DFT results

Within rev-vdW-DF2, hexagonal GaTe in P63/mmc is found to have a density of electronic states g(E) within roughly 0.4 eV on either side of the Fermi level of 0.032 states/eV per atom.
a rhombohedral SrPdF6(11-20) slab in R-3m, rhombohedral (3.6 Å film) was studied in r²SCAN, where its calculated direct band gap equals 2.555 eV.